First-principles data

According to r2SCAN on r2SCAN+rVV10 geometries, a B atom (bonded to 3 H, and to Si and Co of the surface) of intact adsorbed BH3 on CoSi<sub>2</sub>(111) (bare, Si-Co-Si termination) (surface coverage 0.91 nm⁻²) has a Bader effective charge of boron in the ground state of 1.09 e, a final-state Bader charge of B, including the core-hole charge of -0.68 e and an increase in the adsorbate's Bader electron population with the core hole (an overestimate of the charge transfer) of 1.12.

According to HSE06-D3//r2SCAN+rVV10, SiMe3Cl adsorbed on hydroxylated monoclinic ZrO2(-111), with 2.3 terminal OH, 2.3 bridging OH and 2.3 H2O per nm² (coverage 0.75 per nm², reacted: split into SiC3H9 (on O) and Cl (on Zr), 1 Si-Cl bond opened) (remark: not checked against measurements; other products may be lower) has an adsorption energy of the reacted state relative to the gas-phase molecule (negative if exothermic) of -1.70 eV.